Simulation summary

Compound & Case & Method & Lowest Wiberg bond order from Co to the ligand's alcohol OH & Highest Wiberg bond order from Co to the ligand's alcohol OH & Lowest Co–H2O bond order (Wiberg) & Largest Co–O(water) Wiberg bond index \\
\hline
[Co(C2H6O2)(H2O)4]²⁺ in aqueous solution & octahedral, quartet, ligand bound by 2 alcohol OH, protonated at coordinated alcohol O ×2; ligand, in any protonation state: ethylene glycol & ωB97M-V/SMD//B3LYP-D4 with no outer waters & 0.15 & 0.16 & 0.16 & 0.17 \\